Formula	System	Method	Remark	Average length of the stretching bonds [Å]
a-SiO₂ terminated by OH at an areal density of 4.1 nm⁻²	band of the C-C stretch of CH3 bonded to C (mixed with the C-C stretch of CH2 bonded to C and Si; one mode per cell) at the reacting site after the step O-H* + Si(nPr)(OMe)3 → O-Si(nPr)(OMe)2* + MeOH, 1.5 nm² cell	rev-vdW-DF2	one small patch, and a learned potential made the glass; the product may have lower forms	1.528
bare Ru(0001)	band of the symmetric Ru-C stretch of CH3 bonded to three Ru (2 modes per cell) at the reacting site before the step AlMe2* → AlMe* + Me* (earlier: AlMe3 monomer dissociates at its bond to Me), 1.0 nm² cell	rev-vdW-DF2	one Me had left the Al atom beforehand, which the equation doesn't show; other bonds also changed, which the equation doesn't show	2.290
a-InGaZnO₄ terminated by OH at an areal density of 6.9 nm⁻²	band of the Ga-O stretch of OH bonded to Ga (the higher in wavenumber of 2 such; one mode per cell) at the reacting site before the step O-H* + HfCl4 → O-HfCl3* + HCl, 1.2 nm² cell	rev-vdW-DF2	one small patch, and a learned potential made the glass	1.807
Si(001)-(2×1) surface terminated with hydrogen except at the reaction site	band of the Si-Cl stretch of Cl bonded to Si (mixed with the antisymmetric Si-C stretch of C bonded to four Si; 2 modes per cell) at the reacting site after the step SiH2Cl2(g) → SiH2Cl* + Cl* (at the two atoms of one dimer (bare Si and bare C)), 2.4 nm² cell	DFT-PBEsol	the product may have lower forms	2.067